Calculated properties

WCl3 (space group P1)
functional: r2SCAN+U+rVV10
vibrational free energy (50 K): 36 meV/atom
vibrational free energy (100 K): 32 meV/atom
vibrational free energy (200 K): 14 meV/atom
vibrational free energy (298 K): -15 meV/atom
vibrational free energy (600 K): -144 meV/atom
vibrational free energy (1000 K): -374 meV/atom

SrAg2S2 (space group P-3m1)
functional: r2SCAN
vibrational free energy (50 K): 24 meV/atom
vibrational free energy (100 K): 17 meV/atom
vibrational free energy (200 K): -9 meV/atom
vibrational free energy (298 K): -47 meV/atom
vibrational free energy (600 K): -205 meV/atom
vibrational free energy (1000 K): -475 meV/atom

Ag3Sb (space group #59)
functional: r2SCAN
vibrational free energy (50 K): 13 meV/atom
vibrational free energy (100 K): 4 meV/atom
vibrational free energy (200 K): -30 meV/atom
vibrational free energy (298 K): -76 meV/atom
vibrational free energy (600 K): -262 meV/atom
vibrational free energy (1000 K): -570 meV/atom

niobium monoxide (NbO) (space group #221)
functional: r2SCAN
vibrational free energy (50 K): 60 meV/atom
vibrational free energy (100 K): 59 meV/atom
vibrational free energy (200 K): 50 meV/atom
vibrational free energy (298 K): 33 meV/atom
vibrational free energy (600 K): -57 meV/atom
vibrational free energy (1000 K): -232 meV/atom

Sr3EuCl8 (space group #139)
functional: r2SCAN+rVV10
vibrational free energy (50 K): 25 meV/atom
vibrational free energy (100 K): 20 meV/atom
vibrational free energy (200 K): -3 meV/atom
vibrational free energy (298 K): -37 meV/atom
vibrational free energy (600 K): -185 meV/atom
vibrational free energy (1000 K): -441 meV/atom

SrAl2(P2O7)2 (space group #2)
functional: r2SCAN
vibrational free energy (50 K): 100 meV/atom
vibrational free energy (100 K): 99 meV/atom
vibrational free energy (200 K): 93 meV/atom
vibrational free energy (298 K): 81 meV/atom
vibrational free energy (600 K): 16 meV/atom
vibrational free energy (1000 K): -121 meV/atom

CaBi2RuO8 (space group P2/m)
functional: r2SCAN
vibrational free energy (50 K): 57 meV/atom
vibrational free energy (100 K): 55 meV/atom
vibrational free energy (200 K): 44 meV/atom
vibrational free energy (298 K): 25 meV/atom
vibrational free energy (600 K): -72 meV/atom
vibrational free energy (1000 K): -257 meV/atom

Cs2V4O9 (space group #84)
functional: r2SCAN+U
vibrational free energy (50 K): 67 meV/atom
vibrational free energy (100 K): 64 meV/atom
vibrational free energy (200 K): 51 meV/atom
vibrational free energy (298 K): 30 meV/atom
vibrational free energy (600 K): -69 meV/atom
vibrational free energy (1000 K): -254 meV/atom

La3AsO3 (space group C2/m)
functional: r2SCAN
vibrational free energy (50 K): 39 meV/atom
vibrational free energy (100 K): 36 meV/atom
vibrational free energy (200 K): 18 meV/atom
vibrational free energy (298 K): -9 meV/atom
vibrational free energy (600 K): -133 meV/atom
vibrational free energy (1000 K): -356 meV/atom

titanium triselenide (TiSe3) (space group #11)
functional: r2SCAN+rVV10
vibrational free energy (50 K): 30 meV/atom
vibrational free energy (100 K): 26 meV/atom
vibrational free energy (200 K): 6 meV/atom
vibrational free energy (298 K): -25 meV/atom
vibrational free energy (600 K): -163 meV/atom
vibrational free energy (1000 K): -406 meV/atom

MgMnO3 (space group R-3)
functional: r2SCAN+U
vibrational free energy (50 K): 79 meV/atom
vibrational free energy (100 K): 79 meV/atom
vibrational free energy (200 K): 74 meV/atom
vibrational free energy (298 K): 64 meV/atom
vibrational free energy (600 K): -2 meV/atom
vibrational free energy (1000 K): -144 meV/atom

pyrophanite (manganese titanate)
functional: r2SCAN+U
vibrational free energy (50 K): 67 meV/atom
vibrational free energy (100 K): 66 meV/atom
vibrational free energy (200 K): 58 meV/atom
vibrational free energy (298 K): 43 meV/atom
vibrational free energy (600 K): -39 meV/atom
vibrational free energy (1000 K): -203 meV/atom

Ba3Cu3Sc4O12 (space group #140)
functional: r2SCAN
vibrational free energy (50 K): 56 meV/atom
vibrational free energy (100 K): 54 meV/atom
vibrational free energy (200 K): 43 meV/atom
vibrational free energy (298 K): 23 meV/atom
vibrational free energy (600 K): -75 meV/atom
vibrational free energy (1000 K): -261 meV/atom

MnPSe3 (space group R-3)
functional: r2SCAN+rVV10
vibrational free energy (50 K): 34 meV/atom
vibrational free energy (100 K): 29 meV/atom
vibrational free energy (200 K): 9 meV/atom
vibrational free energy (298 K): -22 meV/atom
vibrational free energy (600 K): -159 meV/atom
vibrational free energy (1000 K): -399 meV/atom

Hg4BeSe5 (space group #82)
functional: r2SCAN+rVV10
vibrational free energy (50 K): 23 meV/atom
vibrational free energy (100 K): 14 meV/atom
vibrational free energy (200 K): -17 meV/atom
vibrational free energy (298 K): -59 meV/atom
vibrational free energy (600 K): -230 meV/atom
vibrational free energy (1000 K): -517 meV/atom

Nd3Au3Bi4 (space group #220)
functional: r2SCAN+rVV10
vibrational free energy (50 K): 15 meV/atom
vibrational free energy (100 K): 6 meV/atom
vibrational free energy (200 K): -26 meV/atom
vibrational free energy (298 K): -70 meV/atom
vibrational free energy (600 K): -251 meV/atom
vibrational free energy (1000 K): -551 meV/atom